Simulation summary

Calculations on oxygen vacancy with incorporated nitrogen near the interface between amorphous Al$_2$O$_3$ and the amorphous InGa$_3$Zn$_2$O$_8$ beneath it (a-InGa$_3$Zn$_2$O$_8$ side of interface 2, d = 0.8 Å) with HISS (remark: one site in one model; shallow levels aren't counted; the passivant doesn't stay bonded at the defect; includes a wider rearrangement of the stack; a more oxidized form may be more stable) yield a stable charge with the Fermi level at the VBM of amorphous InGa3Zn2O8 of 5 e.